Calculated properties

Tl$_{5}$RbCl$_{5}$Br in Pmmm was studied in DFT-PBE, where its average volume per atom equals 36.0 Å³ per atom. InAs (+2% biaxial strain parallel to (110)) was studied in DFT-PBE, where its lowest ω$_{opt}$(Γ) (< 0 if imaginary) equals 190.8 cm^-1. Mn$_{2}$Fe$_{3}$ in Fmmm (-2.4% biaxial strain parallel to (001)) was studied in MEAM (force field), where its strain energy per atom equals 14.77 meV/atom and its average in-plane stress (σ$_{xx}$ + σ$_{yy}$)/2 (tensile > 0) equals -8.659 GPa. Sc$_{2}$AlN$_{3}$ in I4/mmm (+3% strain applied along the [110] axis) was studied in DFT-PBE, where its lattice constant a equals 3.164 Å, its lattice parameter c equals 12.97 Å, its density ρ equals 4.067 g/cc, its mean nearest-neighbor separation equals 2.086 Å, its shortest N–neighbor distance in the first coordination shell equals 2.063 Å and its longest N–X distance (X = first-shell neighbor) equals 2.312 Å. Within PBE+D3(BJ), HfSSe in P3m1 (-1.5% biaxial strain parallel to (0001)) is found to have an average volume per atom of 22.3 Å³ per atom. YInGa4Al2N8 in Pm (-1.2% uniaxial strain along [100]) was studied in PBE0@PBE, where its calculated minimum direct band gap equals 3.334 eV. Within optB88-vdW, VHfTaSe$_{6}$ in P3m1 (+3% biaxial strain parallel to (0001)) is found to have a calculated E$_{g}$ of 0.00 eV. Within DFT-PBEsol, Sr$_{2}$SnTiO$_{6}$ in P4/mmm is found to have an average volume per atom of 12.6 Å³ per atom. Within DFT (LDA), 3R-WS$_{2}$ ([1-100], [0001] shear strain component = +1.2%) is found to have a strain energy per atom of 0.211 meV/atom and a shearing stress (τ) of 0.328 GPa. Bi$_{2}$FeAlO$_{6}$ in R3 (+3% biaxial strain parallel to (0001)) was studied in DFT-PBEsol (remark: not the ground state), where its largest atomic spin magnetic moment equals 3.941 μB and its average in-plane stress (σ$_{xx}$ + σ$_{yy}$)/2 (tensile > 0) equals 9.447 GPa. corundum-type V2O3 in R-3c (+1% uniaxial strain along [1-100]) was studied in DFT-PBE, where its lattice parameter c equals 14.11 Å, its density ρ equals 5.032 g/cc, its mean nearest-neighbor separation equals 1.972 Å, its shortest O–neighbor distance in the first coordination shell equals 1.971 Å, its longest O–X distance (X = first-shell neighbor) equals 2.051 Å and its mean transverse normal strain equals -0.306 %. In the lab, unstrained V2O3 (R-3c) shows a density of 4.87 g/cm³ (293 K). In the lab, unstrained V2O3 (α-Al2O3 type, R-3c) shows a = 4.933, c = 13.94 Å. Li2MnN2 in P-3m1 (-1.5% uniaxial strain along [1-100]) was studied in hybrid DFT (HSE06), where its largest atomic spin magnetic moment equals 3.117 μB. ordered Sn$_{0.5}$GeSi$_{1.5}$N$_{4}$ in Pm (+1.2% biaxial strain parallel to (010)) was studied in PET-MAD-S 1.6 (machine-learned potential), where its strain energy per atom equals 4.183 meV/atom and its average in-plane stress (σ$_{xx}$ + σ$_{yy}$)/2 (tensile > 0) equals 4.680 GPa. Within MACE-MPA-0 (machine-learned potential), TaMoCo4 in F-43m is found to have an average volume per atom of 12.4 Å³ per atom. Zr$_{2}$HfSiO$_{8}$ in I-4 was studied in MACE-MPA-0+D3(BJ) (machine-learned potential), where its stiffness matrix element C44 equals 4.93 GPa and its Poisson's ratio ν$_{H}$ in the Hill approximation equals 0.429. Sr2BiNbO6 in Amm2 was studied in DFT (r2SCAN), where its density ρ equals 4.129 g/cc, its mean nearest-neighbor separation equals 2.027 Å, its lattice constant a equals 7.739 Å, its b-axis length equals 6.125 Å, its lattice parameter c equals 9.724 Å and its average of the 3 shortest interatomic distances from the Sr site equals 2.474 Å. ordered Ba$_{0.5}$Ca$_{0.5}$ZrO$_{3}$ in Fm-3m was studied in DFT (r2SCAN), where its average volume per atom equals 14.4 Å³ per atom. SbVP2Cl2 in P-6m2 was studied in PBE+D3(BJ), where its average volume per atom equals 21.7 Å³ per atom. WHf$_{4}$C$_{5}$ in R-3m was studied in DFT-PBE, where its average volume per atom equals 11.9 Å³ per atom. Within HSE06@PBE, a 2D sheet of SnO is found to have an E$_{vac}$ − E$_{CBM}$ of 2.72 eV. HfZrTi2O8 in P422 (-1.5% uniaxial strain along [110]) was studied in DFT-PBEsol, where its calculated minimum direct band gap equals 2.944 eV. Mg$_{5}$CdO$_{6}$ in C2/m was studied in DFT (LDA), where its m$_{e}$* equals 0.32 mₑ. Within DFT-PBEsol, Si2GeN4 in P21/m (+2% uniaxial strain along [010], other dimensions held) is found to have a mean nearest-neighbor separation of 1.757 Å, a shortest Ge–neighbor distance in the first coordination shell of 1.834 Å and a longest Ge–X distance (X = first-shell neighbor) of 1.859 Å. YCuOS in Pmm2 (+2.4% biaxial strain in the (001) plane) was studied in DFT-PBEsol, where its average volume per atom equals 16.9 Å³ per atom.